First-principles data

Compound; Symmetry; System; Method; Remark; Result
Mo2Cu3Ni; P-6m2, No. 187; on the lattice of Mo2Ru3Ni; DFT-PBEsol; -; N(E) within ~0.2 eV of EF 0.890 states/eV per atom
ErPtBi; F-43m, No. 216; -; DFT (LDA); -; "N(E) within ~0.2 eV of EF 4.455 states/eV per atom; Fermi velocity averaged over the Fermi surface 0.414 10⁵ m/s; electron spin polarization in an energy window around EF -94.86 %; maximum spin magnetic moment on a single atom 2.689 μB"
Mo2Ru3Ag2Rh; Amm2, No. 38; -; DFT-r2SCAN; -; N(E) within ~0.2 eV of EF 0.691 states/eV per atom
Cu2AgB; R3m, No. 160; on the lattice of Pd2AgB; DFT-HSE06; doubtful: the k-mesh, or the interpolation on it, may be too coarse; "N(E) within ~0.2 eV of EF 0.239 states/eV per atom; Fermi velocity averaged over the Fermi surface 8.551 10⁵ m/s"
cubic Laves phase Cr2Zr; -; -; LDA (VWN); -; N(E) within ~0.2 eV of EF 0.690 states/eV per atom
TiMnTe4; P-3m1; at 1 GPa; DFT-r2SCAN; -; "N(E) within ~0.2 eV of EF 0.496 states/eV per atom; electron spin polarization in an energy window around EF 51.12 %; maximum spin magnetic moment on a single atom 3.583 μB"
ScHf2Ir3; P4/mmm, No. 123; -; DFT-r2SCAN; -; "N(E) within ~0.2 eV of EF 0.575 states/eV per atom; orientationally averaged unscreened plasma frequency 4.857 eV; bare in-plane plasma frequency ωp,ab 3.508 eV; Drude plasma energy ħω_p along the c axis 6.794 eV; directionally averaged resistivity–mean free path product 12.58 10⁻¹⁶ Ω m²; in-plane ρλ product 19.90 10⁻¹⁶ Ω m²"
MoPt2Au2; P-3m1, No. 164; -; vdW-DF3-opt1; -; N(E) within ~0.2 eV of EF 0.867 states/eV per atom
CaRuRhP2; I-4m2; -; LAK; -; N(E) within ~0.2 eV of EF 0.374 states/eV per atom
VNi6Bi; P4/mmm; -1% biaxial strain in the (001) plane; DFT-HSE06; -; "N(E) within ~0.2 eV of EF 0.507 states/eV per atom; ΔE vs. the undeformed cell 1.760 meV per atom; mean in-plane stress σ∥ (positive = tensile) -2.471 GPa"
WMoRuPt; Ama2, No. 40; -; DFT-HSE06; -; N(E) within ~0.2 eV of EF 0.353 states/eV per atom
NbCo2; Immm, No. 71; -; DFT-PBEsol; -; "N(E) within ~0.2 eV of EF 1.346 states/eV per atom; Fermi velocity averaged over the Fermi surface 2.438 10⁵ m/s; electron spin polarization in an energy window around EF -40.49 %; maximum spin magnetic moment on a single atom 0.871 μB"